triclinic CSi<sub>6</sub>Sn in No. 1, neutral antisite silicon on the carbon sublattice, 32-atom cell by DFT-r2SCAN → mean outward displacement of first-shell atoms from the defect site 0.337 Å, maximum displacement of a host atom from its unrelaxed position 0.359 Å
triclinic Ge<sub>3</sub>Mo<sub>8</sub>Si<sub>3</sub>Ti<sub>2</sub> in No. 1, neutral silicon vacancy defect (site 2 of 2), 32-atom cell by DFT-r2SCAN → mean outward displacement of first-shell atoms from the defect site -0.035 Å, maximum displacement of a host atom from its unrelaxed position 0.162 Å
orthorhombic O<sub>8</sub>Ti<sub>3</sub>W in No. 25, neutral oxygen vacancy defect (site 4 of 6), 24-atom cell by DFT-r2SCAN → mean outward displacement of first-shell atoms from the defect site -0.134 Å, maximum displacement of a host atom from its unrelaxed position 0.313 Å
CsFeS2O8 in P-3, neutral O vacancy (2-fold site), 36-atom cell by DFT-HSE06 (remark: not the ground state) → mean outward displacement of first-shell atoms from the defect site -0.282 Å, maximum displacement of a host atom from its unrelaxed position 0.453 Å
tetragonal Co<sub>2</sub>CrFe in No. 123, neutral cobalt vacancy defect, 32-atom cell by DFT-r2SCAN (remark: doubtful: the run may have ended in a false, metastable or unconverged electronic or spin state) → mean outward displacement of first-shell atoms from the defect site -0.038 Å, maximum displacement of a host atom from its unrelaxed position 0.396 Å
tetragonal AgAlCuTi in No. 99, neutral aluminum vacancy defect, 32-atom cell by DFT-r2SCAN → mean outward displacement of first-shell atoms from the defect site -0.069 Å, maximum displacement of a host atom from its unrelaxed position 0.195 Å
tetragonal HfPd<sub>2</sub>Ti<sub>3</sub> in No. 99, neutral antisite hafnium on the titanium sublattice (site 1 of 3), 24-atom cell by DFT-r2SCAN → mean outward displacement of first-shell atoms from the defect site 0.055 Å, maximum displacement of a host atom from its unrelaxed position 0.079 Å
K2AsHF6 in P1, neutral F vacancy (site 4 of 6), 30-atom cell by DFT-HSE06 → mean outward displacement of first-shell atoms from the defect site -0.548 Å, maximum displacement of a host atom from its unrelaxed position 1.012 Å